DFT results

Calculations on the 155Gd Mössbauer spectrum of orthorhombic GdWB4 [Pbam, #55] with r2SCAN yield an isomer shift δ at the Gd site referred to a source embedded in SmPd3 of 0.53 mm/s, a Gd quadrupole coupling constant of -3.57 mm/s, an electric field gradient Vzz at Gd of -8.12 ×10²¹ V/m² and an electric field gradient asymmetry η at the gadolinium nucleus of 0.59.
Calculations on the 155Gd Mössbauer spectrum of orthorhombic RbGd2Ag3Te5 [Cmcm, #63] with r2SCAN+rVV10 yield an isomer shift δ at the Gd site referred to a source embedded in SmPd3 of 0.58 mm/s, a Gd quadrupole coupling constant of -2.39 mm/s, an electric field gradient Vzz at Gd of -5.42 ×10²¹ V/m² and an electric field gradient asymmetry η at the gadolinium nucleus of 0.40.